DFT results

amorphous In-Ga oxide (In:Ga = 1:5), Ga atom (with a share of the trapped electrons; neighbours O at 1.93, 1.98, 2.03 and 2.31 Å; nearest metal In at 2.86 Å; 1.43 Å from the defect) at an O vacancy (charge 0; the missing O was bonded to 1 In and 2 Ga; nearest metals Ga at 1.4 Å, In at 1.7 Å, Ga at 2.6 Å, Ga at 3.5 Å and Ga at 3.5 Å) | DFT-r2SCAN (remark: such values missed their lab check; a learned potential made the glass; includes a lasting rearrangement of the glass) | quadrupole coupling C_Q of ⁷¹Ga -23.6 MHz | field-gradient asymmetry η 0.47
non-crystalline In–Ga–Zn oxide with [In]:[Ga]:[Zn] = 1:4:1, Ga atom (with a share of the trapped electrons; neighbours O at 1.85, 1.87 and 1.97 Å; nearest metal Ga at 2.42 Å; 1.68 Å from the defect) at an O vacancy holding one H (charge -1; as H on metal; the missing O was bonded to 3 Ga; nearest metals Ga at 1.6 Å, Ga at 1.7 Å, Ga at 2.1 Å, Ga at 3.4 Å and Ga at 3.5 Å) | LAK on r²SCAN geometries (remark: such values missed their lab check; a learned potential made the glass; metals trap two of the electrons, and in HSE06 such forms are almost never as stable as charge +1; the sign means little, as η is near 1) | quadrupole coupling C_Q of ⁷¹Ga -22.7 MHz | field-gradient asymmetry η 0.85
a-Ga2O3, Ga atom (bonded to 4 O; 3.67 Å from the defect) at interstitial H (charge +1; as a hydroxyl; nearest metals Ga at 2.3 Å, Ga at 2.6 Å, Ga at 2.7 Å, Ga at 2.7 Å and Ga at 2.9 Å) | HSE06 on r²SCAN geometries (remark: such values missed their lab check; a learned potential made the glass; the sign means little, as η is near 1) | quadrupole coupling C_Q of ⁷¹Ga -21.1 MHz
amorphous oxide of In and Ga in the atomic ratio 1:2, Ga atom (bonded to 4 O; 3.89 Å from the defect) at interstitial H (charge -1; as a hydroxyl; nearest metals Ga at 2.4 Å, Ga at 2.4 Å, Ga at 2.5 Å, In at 2.6 Å and Ga at 3.1 Å) | LAK on r²SCAN geometries (remark: such values missed their lab check; a learned potential made the glass; metals trap two of the electrons, and in HSE06 such forms are almost never as stable as charge +1; includes a lasting rearrangement of the glass) | quadrupole coupling C_Q of ⁷¹Ga -10.9 MHz
amorphous Ga-Zn oxide (Ga:Zn = 5:1), Ga atom (bonded to 5 O at 1.89 to 2.18 Å), defect-free, quenched sample 5 | r²SCAN with semicore states (remark: such values missed their lab check; a learned potential made the glass) | quadrupole coupling C_Q of ⁷¹Ga 14.2 MHz
amorphous oxide of Ga and Zn in the atomic ratio 2:1, Ga atom (bonded to 5 O; 3.78 Å from the defect) at interstitial H (charge -1; as a hydroxyl; nearest metals Zn at 2.3 Å, Ga at 2.5 Å, Ga at 3.1 Å, Zn at 3.4 Å and Ga at 3.4 Å) | HSE06 on r²SCAN geometries (remark: such values missed their lab check; a learned potential made the glass; metals trap two of the electrons) | quadrupole coupling C_Q of ⁷¹Ga -11.1 MHz